Simulation summary

Formula	Space group	Case	Theory	Remark	Result
amorphous In-Ga-Zn-O (In:Ga:Zn = 2:1:3)	-	O atom (bonded to 2 In and 1 Ga; 2.83 Å from the defect) at an O vacancy holding one H (charge -1; as H on metal; the missing O was bonded to 2 In and 2 Zn; nearest metals In at 1.4 Å, In at 2.3 Å, Zn at 2.4 Å, Zn at 3.1 Å and Zn at 3.1 Å)	r2SCAN	such values missed their lab check; a learned potential made the glass; it may ionize in a larger cell; metals trap two of the electrons, and in HSE06 such forms are almost never as stable as charge +1	¹⁷O quadrupole coupling constant (C_Q) 4.46 MHz; quadrupolar asymmetry 0.24
AlH(CH3)2 adsorbed on Al/Ru-terminated RuAl(110)	-	-	RPBE//rev-vdW-DF2	the same calculation in rev-vdW-DF2 missed its lab check; some starts fell apart, so it may be short-lived	surface binding energy of the adsorbate, E_b (negative if bound) -1.97 eV; ΔE_f (vs. Al(s), CH₄(g), H₂(g)) -0.16 eV
reaction Al(CH3CH(CH2)CH3)Cl* → AlCl* + CH3CH(CH2)CH3* on Al/Cu-terminated θ-CuAl2(101)	-	-	rev-vdW-DF2	this method missed its lab check	E_TS − E_IS, with the adsorbed reactant as initial state 0.69 eV
amorphous In-Ga-Zn-O (In:Ga:Zn = 2:1:1)	-	O atom (bonded to 3 In and 1 Zn; 3.95 Å from the defect) at an O vacancy holding two H (charge 0; as two H on metals; the missing O was bonded to 1 In, 2 Ga and 1 Zn; nearest metals Ga at 1.7 Å, Zn at 1.8 Å, In at 2.2 Å, Ga at 3.1 Å and In at 3.7 Å)	r2SCAN	such values missed their lab check; a learned potential made the glass	¹⁷O quadrupole coupling constant (C_Q) 2.62 MHz; quadrupolar asymmetry 0.82
TaN	Fm-3m	free-standing 1.02 nm diameter [110] nanowire, 24 atoms per repeat, as Ta12N12	r2SCAN	this method missed its lab check on elements' work functions; magnetic here, unlike the bulk, perhaps spuriously	electron work function 4.11 eV
CuAu-I ordered In₀.₅Ga₀.₅As	P4̄m2, no. 115	Te–Zn complex (Te_As–Zn_Ga), In and Ga in alternate (001) planes (the real alloy is mostly random), charge 0, atom: In with 3 As at 2.60 to 2.61 Å and 1 Te at 2.83 Å, 2.8 Å from the defect	r2SCAN	-	QTAIM atomic charge of In in the ground state 0.70 e; Bader charge difference Δq of In (defective minus pristine crystal) -0.01 e
aqueous conversion of [V(C4H4O6)(H2O)4]⁺ (octahedral, triplet, ligand bound by 1 alcohol O and 1 carboxyl O, protonated at alcohol O and carboxyl O) to [V(C4H4O6)(H2O)3]⁺ (octahedral, triplet, ligand bound by 1 alcohol OH and 2 carboxyl O, protonated at alcohol O and coordinated alcohol O)	-	balanced by liquid water; ligand, in any protonation state: L-tartrate	ωB97M-V/SMD//B3LYP-D4 with no outer waters	not checked against measurements	standard ΔG at 25 °C 9.9 kJ mol⁻¹
amorphous In-Ga-Zn-O (In:Ga:Zn = 1:4:1)	-	Ga atom (bonded to 5 O at 1.83 to 2.06 Å), no defects, quench #7	r2SCAN with semicore states	such values missed their lab check; a learned potential made the glass; the sign means little, as η is near 1	⁷¹Ga quadrupole coupling constant (C_Q) 11.6 MHz
ordered Hf₀.₅Zr₀.₅O₂	Pc, no. 7	Al–Si complex (Al_Hf–Si_Hf), polar orthorhombic phase, Hf and Zr in alternate (001) planes, charge 0, spin 1/2, about C1 symmetry, nucleus: Zr with 7 O at 2.05 to 2.32 Å, 3.44 Å from the atom with the most spin	DD-PBE0 on HSE06 geometries	a lower, rearranged state exists; the isotropic part is numerically unsure by about 3 MHz; the isotropic part lacks core polarization	a_iso(⁹¹Zr) 3.57 MHz
heavily doped GaSb (F-43m) with 1.56% substitution of Sb by Se ([Se] = 2.7×10²⁰ cm⁻³)	-	neutral impurity centers of point symmetry -43m, periodically repeated, lattice vectors from the r2SCAN+rVV10 pristine crystal	r2SCAN	not checked against measurements	mean bond distance between the selenium atom and its first neighbours 2.613 angstrom; distance of Se from the ideal lattice position 0.00 angstrom; average bond length of the replaced host atom before doping 2.643 angstrom
reaction [Pt(C₂H₃O₂)(H₂O)₃]⁺ + C₂H₃O₂⁻ ⇌ [Pt(C₂H₃O₂)₂(H₂O)₂] + H₂O in water	-	ligand, in any protonation state: acetate	LC-ωPBE-D3(BJ)/SMD//B3LYP-D4 with no outer waters	the same calculation in ωB97M-V/SMD missed its lab check; the method's mean absolute error on like measurements is 10.4 log units	log10 of the stability constant at 25 °C 11.8
β-Ga₂O₃	C2/m, no. 12	S–S complex (S_O–S_O), lowest-energy configuration for each charge state	DD-r2SCAN	not checked against measurements	relaxation volume in charge state +2 with the Fermi level at the valence band maximum 19.3 Å3; defect relaxation volume in charge state +2 at E_F = E_CBM 33.7 Å3; change in formation energy per unit tensile biaxial strain in the (001) plane for charge state +2 with the Fermi level at the valence band maximum -180 meV/%; strain coefficient of the formation energy for uniaxial stress along [100], tension positive, charge state q = +2, E_F = VBM 4 meV/%
α-GaN	-	Cd–Si complex (Cd_Ga–Si_Ga), q = 0	r2SCAN	-	Q_N (Bader, single atom at r = 1.2 Å from the defect centre) -1.86 e; average Bader charge of 2 N atoms 2.4 Å from the defect center -1.85 e; average Bader charge of 2 N atoms 2.7 Å from the defect center -1.59 e; average Bader charge of 2 Ga atoms 2.7 Å from the defect center 1.62 e; Q_N (Bader, single atom at r = 3.2 Å from the defect centre) -1.85 e; Q_N (Bader, single atom at r = 3.6 Å from the defect centre) -1.58 e
amorphous In-Ga-Zn oxide (In:Ga:Zn = 5:1:3)	-	O atom (bonded to 2 In and 2 Ga; to 1 In and 2 Ga without the defect; 3.77 Å from the defect) at an O vacancy holding two H (charge 0; as two H on metals; the missing O was bonded to 2 In and 2 Zn; nearest metals In at 2.1 Å, Zn at 2.3 Å, In at 2.4 Å, Zn at 2.6 Å and Zn at 3.7 Å)	HSE06 on r2SCAN geometries	such values missed their lab check; a learned potential made the glass	¹⁷O quadrupole coupling constant (C_Q) 4.38 MHz
CZr	Fm3̄m, no. 225	vacancy-mediated Ag diffusion, on the Zr sublattice, in a pair with one Zr vacancy	r2SCAN	-	Bader charge on Ag at the saddle point 0.01 e; transition-state silver magnetic moment 0 μB; saddle-point relaxation volume 4.7 Å3; closest Ag-C contact in the saddle-point configuration 2.36 angstrom
monoclinic O₂Zr	-	Ge–Sc complex (Ge_Zr–Sc_Zr), q = -1	r2SCAN	such values missed their lab check	ΔE_B(O 1s) w.r.t. perfect bulk (initial-state approx., 1 atom, 4.1 Å from defect center) -0.33 eV